hydroxylated α-cristobalite SiO2(101) with 4.9 single silanols per nm², reaction O-H* + Cu(dmap)2 → O-Cu(dmap)* + Hdmap (first ligand exchange; dmap = 1-dimethylamino-2-propoxo), 1.63 nm² simulation cell by ωB97M-V//r2SCAN+rVV10 (remark: r2SCAN+rVV10 missed its lab check on barriers) → activation barrier relative to the adsorbed state 0.08 eV, saddle-point energy relative to the separated reactants -1.83 eV, ΔE‡_rev (adsorbed products) 0.10 eV, maximum uphill energy along the full pathway through desorption, from any state to any later one 1.55 eV
Si(100)-(2×1), with one H on each dimer atom, etch step (*Si)2(*SiH)SiH + HCl(g) → (*Si)2SiHCl + *SiH2 (HCl breaking the Si-Si dimer bond; biaxially strained by -2%), 1.14 nm² cell by r2SCAN+rVV10 (remark: this method missed its lab check on barriers) → activation barrier relative to the adsorbed reactants 1.35 eV, relative TS energy (separated reactants = 0) 1.20 eV, activation energy of the reverse reaction 2.09 eV, effective barrier (largest energy rise from an earlier to a later state along the pathway) 1.35 eV